Computed values

Task: estimate the MACE-MPA-0 (machine-learned potential) result for Zn5Mg3S7Se (P3m1, #156).
Answer: E_form -1.02 eV/atom

Q: What does HSE06@PBE give for WMoSe2Te2 (P-6m2) (-1% uniaxial strain along [11-20])?
A: The calculated direct band gap is 1.368 eV.

Task: estimate the MACE-MPA-0 (machine-learned potential) result for ordered Ta0.5Nb0.5N (Pc, #7).
Answer: K_0 351 GPa

Task: estimate the PET-OMat-S (machine-learned potential) result for NbWRu2O8 (P2/m) (remark: doubtful: it relaxed to a cell whose proportions differ from the given one's by over 8%; without LO-TO splitting).
Answer: highest phonon wavenumber at q = 0 (without LO–TO splitting) 726 1/cm

Q: What does PBE0 give for GeTiO4 (Cmmm, #65)?
A: The calculated direct band gap is 3.510 eV.

Task: estimate the non-SCC DFTB (tight binding) result for SiO2 (Cmcm) (-0.5% biaxial strain in the (100) plane).
Answer: energy difference ΔE with respect to the unstrained lattice 0.246 meV/atom and direction-averaged in-plane stress σ_ip (positive for tension) -0.428 GPa

Task: estimate the HSE06@PBE result for ordered Mg0.5Zn0.5Se (R3m, #160) (+0.5% uniaxial strain along [11-20]).
Answer: calculated direct band gap 2.616 eV

Q: What does PBEsol0 give for ScBAl2N4 (P3m1)?
A: The calculated electronic band gap is 3.87 eV.

When unstrained TiSrO3 (cubic perovskite, Pm-3m) is measured, the bulk modulus is 173.3 GPa.
Task: estimate the SevenNet-l3i5 (machine-learned potential) result for TiSrO3 (Pm-3m, #221) (on the lattice of SrMnO3).
Answer: K_0 214 GPa

Q: What does r2SCAN meta-GGA give for HgPbS2 (R-3m, #166) (at 4 GPa)?
A: The mean atomic volume is 22.4 Å³/atom.

Q: What does DFT (PBEsol) give for ordered Hf0.5Ti0.5O2 (P2_1/m, #11)?
A: The calculated direct band gap is 3.630 eV.

Task: estimate the PET-OMat-S (machine-learned potential) result for Hg3SSeTe (P3m1, #156) (-0.8% biaxial strain in the (0001) plane).
Answer: energy difference ΔE with respect to the unstrained lattice 0.944 meV/atom and direction-averaged in-plane stress σ_ip (positive for tension) -0.578 GPa